DFT results

With SevenNet-0 (machine-learned potential), we obtain for Nb2Co8NiAl [P3m1, trigonal] a formation energy from the elements of -0.14 eV/atom.
With RPA@r²SCAN, we obtain for Ti2MoNi [P4/mmm] a formation energy from the elements of -0.22 eV/atom.
Calculations on CsKCd2As2 [P3m1] with DFT-LDA (remark: doubtful: it includes the strain energy of another functional's geometry) yield a formation energy from the elements of -0.31 eV/atom.
With r²SCAN, we obtain for CsY2TlSe4 [P-6m2, hexagonal] a formation energy from the elements of -1.83 eV/atom.